PBEsol on HSE06 geometries run on carbon (#227), substitutional Al complexed with substitutional N (AlC–NC), charge -1, spin 1/2, about Cs symmetry, nucleus: C with 4 C at 1.52 to 1.56 Å, 4.17 Å from the atom with the most spin, mean of 2 alike finished: ¹³C isotropic hyperfine parameter a_iso = 14.6 MHz, b(¹³C) (where A∥ = a + 2b) = 0.91 MHz, Voronoi spin population of the atom = 0.011 electrons